In the lab, unstrained ClCs (Pm-3m) shows a band gap of 8.4 eV (approximate, exciton absorption not clearly separated, optical absorption). HSE06 hybrid DFT gives ClCs [Cmmm, #65] (at a (110) biaxial strain of -3%) a calculated widest gap near the Fermi level of 6.313 eV and a calculated gap between filled and empty levels of 6.313 eV.
DFT (PBEsol) predicts that a (010) slab of Bi3SbSe2Te4 [Cm, #8] (6.4-Å-thick slab) has an ionization potential of 5.0 eV.
DFT (PBE) gives a (001) slab of SrTe2 [Pa-3, #205] (15.9-Å-thick slab) a mean distance to the nearest neighbour of 2.965 Å, a distance between the film's outermost nuclei of 13.70 Å and a shortest distance between two atoms of 2.786 Å.
In the lab, O2Sn (P42/mnm) shows a = 4.738, c = 3.188 Å (rutile, 299 K, X-ray diffraction) and a density of 6.99 g/cm³ (cassiterite, gem-quality mineral). DFT (PBEsol) gives rutile O2Sn a lattice constant a of 4.771 Å, a lattice constant c of 3.213 Å, a density of 6.844 g/cm³, a mean distance to the nearest neighbour of 2.067 Å and a shortest distance between two atoms of 2.067 Å.
DFT (PBE) gives the (010) surface of TaW3Ag [Cm] (9.1 Å film) a density of states within about 0.2 eV of the Fermi level of 0.840 states/eV per atom.
revPBE predicts that the (100) surface of Cd2ZnS3 [C2] (6.0 Å film) has an electron affinity of 3.8 eV.
PBE+D3(BJ) gives AlGaSb2 [Cm] a mean electron effective mass of 0.05 electron masses.
DFT (PBE) gives NiPdSi2 [Pmn2_1, #31] a density of states within about 0.2 eV of the Fermi level of 0.290 states/eV per atom.
DFT (PBEsol) gives Zn substituting for Ga in In2GaAs2Sb [P3m1] (1 in 4) a lattice constant a of 4.262 Å, a lattice constant c of 10.71 Å, a mean distance from the doped site to its 4 nearest neighbours of 2.506 Å and a change in volume per atom of -1.080 %.
optB88-vdW gives a freestanding sheet of Bi5SbSe9 a formation energy of -0.3 eV per atom.
DFT-LDA gives YAg2 [I4/mmm] a density of states within about 0.2 eV of the Fermi level of 0.394 states/eV per atom and a mean Fermi velocity of 5.905 10⁵ m/s.
PBE+D3(BJ) gives As replacing Se (As_Se) (next to 3 Mo) in MoNbS2Se2 [P3m1, #156] (on 1 of 8 sublattice sites) a lattice constant a of 3.290 Å, a lattice constant c of 12.15 Å, a mean distance from the doped site to its 3 nearest neighbours of 2.567 Å and a change in volume per atom of -0.595 %.